Computed values

Sn on Ga's site next to interstitial H in zinc-blende GaAs (F-43m) (charge +1, spin 1/2, about C3v symmetry, nucleus: Sn with 4 As at 2.60 to 2.95 Å, part of the defect and with the most spin) was studied in r²SCAN on HSE06 geometries (remark: this charge is never the stable one), where its net spin on the atom (in its Voronoi cell) equals 0.310 electrons. Within DFT-r2SCAN, Rh on Ga's site in zinc-blende GaP (F-43m) (net spin 3 μB at charge -1 and 2 μB at charge -2) is found to have a mass-weighted displacement ΔQ between the charge states (-1/-2) of 2.19 amu^½ Å and a largest displacement of an atom between the charge states (-1/-2) of 0.12 Å. the reaction CH3OH* → CH3O* + H* on Mo(110) precovered with 2.3 (EtCp) per nm² (1.75 nm² cell) was studied in harmonic transition-state theory on optB88-vdW//rev-vdW-DF2 (remark: the same calculation in rev-vdW-DF2 missed its lab check on clean surfaces' barriers), where its log10 of the forward rate constant in s⁻¹ (200 °C) equals 9.3, its log10 of the forward rate constant in s⁻¹ (300 °C) equals 9.8, its log10 of the forward rate constant in s⁻¹ (400 °C) equals 10.1, its log10 of the backward rate constant in s⁻¹ (300 °C, per site at unit coverages) equals -2.1 and its log10 of the reaction probability per collision from the gas (300 °C, if the layer doesn't block it) equals -1.5. Within HISS, O on N's site next to interstitial H in wurtzite GaN (P63mc) (net spin 1 μB at charge +1 and 0 μB at charge 0, in a metastable form at charge +1) (remark: one charge is never the lowest (negative U); the pair isn't bound at some charges; such values missed their lab check) is found to have a relaxation energy (charge +1, from the geometry of charge 0) of 1.10 eV, a Huang Rhys factor (charge +1, from the geometry of charge 0) of 25, an effective phonon energy (charge +1, along the +1/0 configuration coordinate) of 40 meV, a relaxation energy (charge 0, from the geometry of charge +1) of 1.45 eV, a Huang Rhys factor (charge 0, from the geometry of charge +1) of 28 and an effective phonon energy (charge 0, along the +1/0 configuration coordinate) of 49 meV. Within ωB97M-V/SMD//B3LYP-D4, Mo–O bond cleavage in MoO2(OH)-OMoO2OH (a cluster model of MoO3) by HF in aqueous solution (extra explicit waters: 4, etchant: 1 M, path: new group binds to the metal first) (remark: this method missed its lab check; includes the metal's uptake of water; the metal may hold too few waters; forms with a further bridge, which can be much lower, were left out) is found to have an electronic energy of the reactant complex relative to the separated reactants of -69.6 kJ/mol, an electronic energy of the first transition state relative to the separated reactants (Mo-F forms and H transfer) of -59.7 kJ/mol, an electronic energy of the intermediate relative to the separated reactants (with the bond whole and a new group other than water on the metal) of -112.8 kJ/mol, an electronic energy of the second transition state relative to the separated reactants (Mo-O breaks and H transfer) of -51.3 kJ/mol and an electronic energy of the product complex relative to the separated reactants of -87.6 kJ/mol. The V(O)-V(O) associate in α-alumina (total magnetic moment 1 μB for q = +3 and 0 μB for q = +2) was studied in DFT-HSE06 (remark: one charge is never the lowest (negative U); the pair isn't bound at some charges), where its transition level above valence band (+3/+2) equals 2.68 eV and its transition level below conduction band (+3/+2) equals 5.43 eV. An O atom (bonded to 1 In and 2 Zn; 3.21 Å from the defect) at interstitial H (charge +1; as a hydroxyl; nearest metals Zn at 2.3 Å, Zn at 2.4 Å, In at 2.6 Å, In at 2.8 Å and In at 2.9 Å) in amorphous ternary oxide containing indium and zinc in a mole ratio of 1 to 3 was studied in DFT-r2SCAN (remark: such values missed their lab check; a learned potential made the glass), where its quadrupole coupling C_Q of ¹⁷O equals -1.88 MHz and its field-gradient asymmetry η equals 0.54. The C(Si)-C(Si) associate in β-silicon nitride (overall spin moment 0 μB when the defect charge is 0, 1 μB when it is -1, metastable arrangement when it is 0) was studied in DFT-HSE06 (remark: one charge is never the lowest (negative U); the pair isn't bound at some charges; such barriers missed their lab check, and real ones can be far lower), where its classical capture barrier from the configuration-coordinate curves (electron capture at charge 0) equals 1.79 eV, its Marcus capture barrier (electron capture at charge 0) equals 1.06 eV, its classical capture barrier from the configuration-coordinate curves (hole capture at charge -1) equals 1.22 eV and its Marcus capture barrier (hole capture at charge -1) equals 1.21 eV. The N(O)-N(O) associate in bixbyite indium oxide (Ia-3) (charge +2, spin 1, about C2 symmetry, nucleus: In with 4 O at 2.10 to 2.14 Å and 2 N at 2.25 Å, 2.25 Å from the atom with the most spin) was studied in DFT-HSE06, where its quadrupole coupling eQVzz/h of ¹¹⁵In equals 202 MHz, its field-gradient asymmetry η equals 0.55, its net spin on the atom (in its Voronoi cell) equals 0.017 electrons, its net s spin on the atom (in its PAW sphere) equals -0.011 electrons, its net p spin on the atom (in its PAW sphere) equals -0.004 electrons and its net d spin on the atom (in its PAW sphere) equals 0.020 electrons. the reaction SiH3I* → SiH3* + I* on Ni/Si-terminated NiSi(010) (axes b < a < c) was studied in optB88-vdW//rev-vdW-DF2 (remark: not checked against measurements; a pose with a barely broken bond is lower), where its reaction energy (each species adsorbed separately) equals -0.68 eV. The reaction P-O + H2S → P-SH + H-O of one molecule with one P-O bond in glassy phosphosilicate network of composition Si32P4O74 with 0.125 P atoms per Si (minimum from a search over such bonds) was studied in r²SCAN+rVV10 (remark: this method missed its lab check on reaction energies; the glass is a bond-switching model), where its reaction energy (from the free gas and the empty glass, negative if favourable) equals -0.16 eV. an extra Rh atom in amorphous Zn2SiO4 (mean over cells' lowest sites) was studied in DD-PBE0 on r²SCAN geometries (remark: not checked against measurements; a learned potential made the glass), where its transition level above valence band (+3/+1) equals 2.82 eV, its transition level above valence band (+1/0) equals 4.27 eV and its transition level above valence band (0/-1) equals 4.51 eV. The band of the antisymmetric Si-O stretch of O bonded to two Si (one mode per cell) at the reacting site before the step O-SiMe3* + WF6 → O-WF5* + SiMe3F (earlier: SiMe3(NMe2) binds at O-H and loses NMe2 as HNMe2) on (101) surface of α-cristobalite SiO2 with 4.9 Q³ silanols/nm² (1.6 nm² per periodic cell) was studied in rev-vdW-DF2 (remark: not checked against measurements), where its infrared intensity (per cell, field normal to the surface) equals 380 km/mol. Within LAK on r²SCAN geometries, a Zn atom (bonded to 4 O at 1.96 to 2.01 Å) in amorphous ternary oxide containing gallium and zinc in a mole ratio of 1 to 2 (defect-free, melt-quenched sample 3) (remark: such values missed their lab check; a learned potential made the glass; the sign means little, as η is near 1) is found to have a quadrupole coupling C_Q of ⁶⁷Zn of -4.5 MHz. the transition state in the aqueous cleavage of the Ge-Ge bond of GeH2(GeH3)-GeH3 (a cluster model of germanium) by water (1 further explicit water, in pure water, direct path with no adduct; at this point: Ge-O forms, Ge-Ge breaks and H transfer) was studied in B3LYP-D4/C-PCM, where its Ge-Ge distance (bond to the leaving group) equals 3.020 Å, its magnitude of the imaginary frequency equals 160 cm-1, its Ge-O distance (forming bond) equals 2.022 Å and its angle between the forming bond and the bond to the leaving group equals 77 degrees. Within ωB97M-V/SMD//B3LYP-D4, the intermediate formed when HO2⁻ oxidizes the Si-Si bond of the silicon model cluster SiH(SiH3)2-SiH3 in water (1 further explicit water, etchant at 1 mol/L, multistep oxidation; at this point: with the bond whole) is found to have a Si-Si Wiberg bond order (bond to the leaving group) of 0.89, an intrinsic atomic orbital charge on the central Si of -0.04 e and an intrinsic atomic orbital charge on the leaving Si of 0.57 e. The Li(Mg)-Sc(Mg) associate in cubic MgO (magnesium oxide) (Fm-3m) (charge +1, spin 1/2, about Cs symmetry, nucleus: Li with 6 O at 1.95 to 2.32 Å, part of the defect, 2.32 Å from the atom with the most spin) was studied in DFT-HSE06 (remark: HSE06, which gave the structure, may spread the hole too far), where its isotropic ⁷Li hyperfine coupling a equals -5.58 MHz, its axial ⁷Li hyperfine coupling b (A∥ = a + 2b) equals 1.80 MHz, its quadrupole coupling eQVzz/h of ⁷Li equals -0.05 MHz, its net spin on the atom (in its Voronoi cell) equals -0.001 electrons, its net s spin on the atom (in its PAW sphere) equals -0.001 electrons and its net p spin on the atom (in its PAW sphere) equals -0.001 electrons. Within RPBE//rev-vdW-DF2, atomic H adsorbed on Al-terminated θ-CuAl2(001) precovered with 2.2 hfac per nm² (1.83 nm² cell, hfac: hexafluoroacetylacetonate) (remark: the same calculation in rev-vdW-DF2 missed its lab check on clean surfaces; the layer rearranges into a lower form than its reference; the search may have missed a lower arrangement of the layer; the clean surface's cell may differ in width) is found to have a change in adsorption energy from the clean surface (positive if weaker) of 0.01 eV. Cu on the Al site at the coincidence interface between NiAl(110) and Si-terminated 3C-SiC(111) (1.16 nm² of interface per solute atom, surface cell ratio 10:14, relative rotation 10.9°, residual SiC strain 1.4% / -0.6%) was studied in DFT-PBEsol (remark: the same calculation in r2SCAN missed its lab check; an idealized interface, with no sites tried inside the SiC), where its Rice-Wang change in the work of separation per solute atom (negative if embrittling) (solute on the NiAl fracture surface) equals 0.36 eV. Within rev-vdW-DF2, Al(CH3) adsorbed on Al/Co-terminated CoAl(110) precovered with 7.7 Al(CH3) per nm² (slab cell with a surface area of 0.91 nm²) is found to have a net Bader charge on the adsorbate of 0.98 e, a work function change on adsorption of -0.01 eV and a highest harmonic wavenumber of the adsorbate of 3060 cm-1. a superlattice built from repeated rutile TiO2/SiO2 (101) bilayers (3/1 cation-layer sequence, stress-free, sp. gr. P21/c, ideal rutile axis convention) was studied in DFT (LDA) (remark: the same calculation in r2SCAN+rVV10 missed its lab check; undoped rutile TiO2 comes out much too soft), where its soft-mode frequency along a equals 120 cm-1, its soft-mode frequency along b equals 79 cm-1, its soft-mode frequency along c equals 84 cm-1, its soft-mode share of the ionic permittivity along a equals 0.53, its soft-mode share of the ionic permittivity along b equals 0.16 and its soft-mode share of the ionic permittivity along c equals 0.34. Within r²SCAN+rVV10//rev-vdW-DF2, the reaction MoOCl4* → MoOCl3* + Cl* on Si-terminated tetragonal MoSi2(112) precovered with 5.6 I per nm² (1.24 nm² cell) (remark: the same calculation in rev-vdW-DF2 missed its lab check on clean surfaces' barriers; the surface itself rearranges; the layer rearranges into a higher form than its reference, and a lower one may exist; the search may have missed a lower arrangement of the layer; it binds differently on the clean surface) is found to have an energy of the transition state less that on the clean surface, both relative to the gas of 1.32 eV. gaseous PMe(OiPr) (name: isopropoxo(methyl)phosphorus) was studied in ωB97M-V//ωB97X-D3(BJ) (remark: not checked against measurements), where its adiabatic electron affinity equals 0.52 eV. a short-circuited TiN(111)/Al0.67Sc0.33N(0001)/TiN(111) capacitor with a wurtzite film and Ti-terminated electrodes (8 cation planes thick, ordered alloy with zigzag chains of the rarer cation, rock-salt TiN strained to fit the film, single domain, with 1/3 O added for each outermost cation at its top interface) was studied in RPBE on r²SCAN+rVV10 geometries (remark: not checked against measurements; the electrode is strained by up to 5.6%; an interface reacted), where its energy difference between the polarities (polarized up minus down) equals -0.65 J/m².